{"formula": "YTa₃N₆", "sg": "P2₁/c", "xc": "r2SCAN meta-GGA", "density [g/cm³]": 9.72, "energy above competing phases [meV/atom]": 11, "cohesive energy [eV/atom]": 7.10}
{"formula": "CuMn3O4", "sg": "C2/m", "xc": "r2SCAN+U", "density [g/cm³]": 5.25, "energy above competing phases [meV/atom]": 90, "states at Fermi level [per eV per atom]": 0.35}